Zr₃SiC (#63), neutral zirconium vacancy (VZr), site 8f at 0 0.37 0.05, Zr-rich
functional: DFT (r2SCAN)
defect formation enthalpy ΔHf: 4.61 eV

spinel ZnSc₂O₄, chlorine incorporated on the oxygen sublattice (ClO)
functional: r²SCAN with HSE06 band edges
donor level (+1/0) above Ev: 4.85 eV
donor level (+1/0) below Ec: 0.03 eV

BiMnSnO₆(100) slab (#102), terminated by O over 2 O, BiMnSn, 2 O, O, O, 2 O, BiMnSn and 2 O
functional: DFT (r2SCAN)
isotropic surface stress f (tensile positive): 0.6 N/m

Ba5Sb4 (Cmce), Se on Sb's site, site 8d at 0.2 0 0, in the growth that favours it most
functional: r²SCAN+rVV10 with HSE06 band edges
formation energy with the Fermi level at midgap: 0.33 eV